Simulation summary

Crystal, Space group, Functional, Result
CsNaCaI3Br, Pnma, r²SCAN, ρ_calc 3.83 g/cm^3; E_compound − E_competing phases 32 meV atom⁻¹; E_coh per atom 3.09 eV/atom
CaSi7As2, Amm2, r²SCAN, ρ_calc 2.98 g/cm^3; E_coh per atom 4.26 eV/atom; electronic density of states at the Fermi level N(E_F) 0.14 per eV per atom
CrZr6I12, R-3, r²SCAN, ρ_calc 5.18 g/cm^3; E_compound − E_competing phases -19 meV atom⁻¹; E_coh per atom 3.78 eV/atom
Li5Tl2, R-3m, r²SCAN, ρ_calc 5.66 g/cm^3; E_compound − E_competing phases -6 meV atom⁻¹; electronic density of states at the Fermi level N(E_F) 0.33 per eV per atom